First-principles data

Au<sub>4</sub>ZnHgGe<sub>2</sub>S<sub>8</sub> (Pm, No. 6) by HSE (remark: doubtful: it includes the strain energy of another functional's geometry) -> mixing energy relative to Au<sub>2</sub>HgGeS<sub>4</sub> and Au<sub>2</sub>ZnGeS<sub>4</sub> in the Pmn21 structure 3.941 meV/atom
CsAuSe<sub>3</sub>(1 1 0) (C2/c, No. 15), slab thickness = 11.0 Å by HISS -> ionisation energy 5.9 eV
MgSc<sub>2</sub>MnO<sub>6</sub> (R-3, No. 148) by r²SCAN -> maximum local spin moment 2.631 μ_B
δ-AuSn (P6<sub>3</sub>/mmc, No. 194), substitutional silicon impurity at the tin site (SiSn), dopant: Si, 12.5% by HSE -> electronic density of states near the Fermi level (within about 0.4 eV) 0.310 states/eV per atom
rock-salt tin arsenide(1 1 0) (Fm-3m, No. 225), slab thickness = 8.1 Å by r²SCAN -> average nearest-neighbor distance 2.719 angstrom, film thickness measured between the outermost atomic centers 6.886 angstrom, minimum interatomic distance 2.704 angstrom
Cu<sub>6</sub>InO<sub>8</sub> (I4/mmm, No. 139), substitutional sulfur impurity at the oxygen site (SO), on 1 of 16 sublattice sites by SCAN+rVV10 (remark: doubtful: it includes the strain energy of another functional's geometry) -> substitution energy 2.5 eV
Hf<sub>4</sub>AuGeN<sub>2</sub>(11-20) (P-6m2, No. 187), slab thickness = 8.0 Å by MACE-MPA-0 (machine-learned potential) -> γ<sub>surf</sub> 1.5 J/m^2
CuGeAsSe (R3m), (11-20) surface, 3.9 Å film by r²SCAN+SOC -> calculated band-gap energy 1.1 eV
HfNi<sub>6</sub>Si<sub>6</sub>(10-11) (P6/mmm, No. 191), slab thickness = 3.7 Å by SOGGA (remark: doubtful: it includes the strain energy of another functional's geometry) -> γ<sub>surf</sub> 2.2 J/m^2
AgAl (P2<sub>1</sub>/m, No. 11), neutral aluminum-on-silver antisite (AlAg) (site 1 of 2), supercell of 32 atoms by r²SCAN+rVV10 -> electronic density of states near the Fermi level (within about 0.4 eV) 0.231 states/eV per atom
Fe<sub>3</sub>Al<sub>2</sub>B<sub>2</sub>(1 0 0) (Cmmm, No. 65), slab thickness = 5.8 Å by PBEsol+DMFT -> maximum dynamically screened moment of a d shell in the paramagnetic state 2.497 μ_B, largest instantaneous d-shell magnetic moment 2.682 μ_B
B2 VRu (Pm-3m, No. 221) by PBEsol+DMFT -> maximum dynamically screened moment of a d shell in the paramagnetic state 0.444 μ_B, largest instantaneous d-shell magnetic moment 1.888 μ_B
MoSi<sub>2</sub> (molybdenum disilicide), slab model of the (001) surface, thickness: approx. 8 Å by r²SCAN -> vacuum work function 4.6 eV
MoSn2O6 (P42/mnm) by r²SCAN -> E<sub>form</sub> -1.9 eV per atom
Cs2NaFeCl6 double perovskite (Fm-3m), (110) surface, 7.3 Å film by r²SCAN+rVV10 -> maximum local spin moment 4.020 μ_B
RbSb (P212121), Bi substituting for Sb (7-fold site), 1 in 16 by HSE -> lattice constant a 7.269 angstrom, b-axis lattice constant 7.478 angstrom, c 12.96 angstrom, average distance from the impurity site to the 2 nearest atoms 2.946 angstrom, volumetric strain based on volume per atom 0.497 %